Computed values

[PBE] LiCoAl2 [P4_2/mnm, No. 136]: total magnetic moment per atom = 0.00 Bohr magnetons per atom